When TlFe(PO₄)₂ (space group C2/m, monoclinic) is calculated with DFT-HSE06, the calculated least direct gap is 3.44 eV and the calculated band gap with spin-orbit coupling is 3.32 eV.
When Ag2SeCl (space group P21/c) is calculated with DFT-HSE06, the calculated band gap is 1.4 eV.
When intermetallic Zr₅MnRu₄ (space group P4/mmm, tetragonal) is calculated with DFT-r2SCAN, the formation energy is -0.6 eV per atom.
When intermetallic Y₂Ni₇Zn₃ (space group P2/m, monoclinic) is calculated with DFT-r2SCAN, the field gradient Vzz (Y) is 8.64 ×10²¹ V/m² and the field gradient's asymmetry (Y) is 0.39.
We ran DFT-r2SCAN on intermetallic Pt₆CuGa₂ (space group P4₂/mnm, tetragonal) and found that its nearest neighbours (Pt–Cu) is 2.56 Å and its nearest neighbours (Pt–Ga) is 2.59 Å.
When intermetallic Sc₄Cu₃Ga (space group R-3m, rhombohedral) is calculated with DFT-r2SCAN, the reflectance (450 nm) is 41 %, the reflectance (550 nm) is 39 %, the reflectance (633 nm) is 43 % and the reflectance (650 nm) is 44 %.
We ran r²SCAN+rVV10 shifted to the HSE06 gap on C₈H₁₀ (space group P2₁/c, monoclinic) and found that its refractive index at long wavelengths is 1.73, its electronic permittivity is 3.00, its refractive index at 589 nm is 1.77, its birefringence at long wavelengths is 0.223, its birefringence at 589 nm is 0.249 and its Abbe number is 27.
We ran DFT-r2SCAN on GeNb3S6 (space group P63/mcm) and found that its field gradient Vzz (Ge) is 0.39 ×10²¹ V/m², its field gradient's asymmetry (Ge) is 0.00, its quadrupole coupling size (Ge) is 1.86 MHz, its highest NQR line (Ge) is 0.311 MHz, its field gradient Vzz (S) is 3.65 ×10²¹ V/m² and its field gradient's asymmetry (S) is 0.60.